At the optB88-vdW//rev-vdW-DF2 level, Al(CH3)3 adsorbed on the (0001) face of ruthenium with an existing adlayer of 2.5 acac/nm² (1.59 nm² cell, acac: acetylacetonate) (remark: the same calculation in rev-vdW-DF2 missed its lab check on clean surfaces; an adsorbed state may be short-lived) shows an adsorption energy (negative if bound) of -1.46 eV.
According to ωB97M-V/SMD//B3LYP-D4 with no outer waters, [Co(C7H5O2)(H2O)5]⁺(aq) (octahedral, quartet, ligand bound by 1 carboxyl O; ligand, in any protonation state: benzoate) has a HOMO energy of -9.508 eV, a LUMO energy (may be a diffuse state) of 0.465 eV, a continuum solvation energy of -326.9 kJ/mol and a dipole moment (about the center of mass) of 15.30 D.
According to transition-state theory on RPBE//r2SCAN+rVV10, the etch step (*N)3Si(NH2) + HCl(g) → (*N)3SiCl + NH3(g) (HCl replacing NH2) on a-Si3N4 with 4.3 NH2/nm² and 4.3 NH/nm² (Si site with initial Si-N bond lengths of 1.72, 1.75, 1.77 and 1.77 Å, cleavage of the 1.72 Å bond, 1.16 nm² surface cell) (remark: r2SCAN+rVV10 missed its lab check on barriers; a higher saddle may lie on the way; its edge-sharing tetrahedra may be unusually reactive; one patch of a glass that a learned potential made; one site of one small amorphous model; the saddle covers only a later part of the step; the surface is metastable, as it has a lower form) has a log10 of the rate of crossing the barrier in s⁻¹ (from the gas at 1 Torr, per free site, 250 °C) of -8.7, a log10 of the rate of crossing the barrier in s⁻¹ (from the gas at 1 Torr, per free site, 600 °C) of -4.1, a log10 of the rate constant of crossing the barrier in s⁻¹ (from the adsorbed state, 25 °C) of -16.1, a log10 of the rate constant of crossing the barrier in s⁻¹ (from the adsorbed state, 250 °C) of -3.4 and a log10 of the rate constant of crossing the barrier in s⁻¹ (from the adsorbed state, 600 °C) of 3.4.
At the PBEsol level, perovskite-type CaTiO3 with 2 In on the Ti sublattice and 1 vacancy on the O sublattice per 8 formula units (most favorable arrangement found, cell and ions relaxed, space group P1, referred to pseudo-cubic axes a ≤ b ≤ c) (remark: the same calculation in PBEsol on the r2SCAN+rVV10 structure missed its lab check) shows an optical permittivity along a of 5.42, an optical permittivity along b of 5.22 and an optical permittivity along c of 5.30.
According to rev-vdW-DF2 with HSE06 band edges, substitutional lanthanum on the magnesium site in Mg3CdTe4 (space group P-43m, cubic) (ordered structure, atoms exchanged with the bulk elements) (remark: not checked against measurements) has a formation energy with Fermi level in mid gap of -0.34 eV and a most stable charge with Fermi level in mid gap of 1 e.
At the PBEsol ΔSCF on r2SCAN geometries level, a defect pair of substitutional tantalum on the hafnium site and substitutional scandium on the hafnium site in baddeleyite-type HfO2 (charge 0, atom: O with 1 Ta at 1.93 Å, 1 Hf at 2.08 Å and 1 Sc at 2.23 Å, 1.9 Å from the defect) (remark: such values missed their lab check) shows a core-level O 1s binding-energy shift (relative to the same site in the perfect crystal) of 0.14 eV and a core-level O 1s binding-energy shift (relative to the mean over O's sites in the perfect crystal) of -0.09 eV.
According to RPBE, Ni at the Rh/TiN coincidence phase boundary with (111) planes facing each other and N-terminated TiN (one solute per 1.00 nm² of interface, lattice-matched at 16:13 surface cells with a 13.9° twist, mismatch strain of -0.4% and -0.4% taken up by TiN) (remark: not checked against measurements; an idealized interface, with no sites tried inside the TiN) has a segregation energy from a substitutional site in bulk Rh (negative if bound) (most stable site) of -0.37 eV.
At the HSE06 level, extra O atom at an interstitial site near the SiO2/Si3N4 interface (0.5 Å from interface 2 in a-SiO2, bonded to 2 Si for q = +2 and to 2 Si for q = -2) (remark: one site in one model) shows a net spin moment (charge state 0) of 0.00 μB, a length of the O atom's shortest bond, to Si (charge state 0) of 1.612 Å and an intrinsic atomic orbital (IAO) charge of the O atom (charge state 0) of -0.91 e.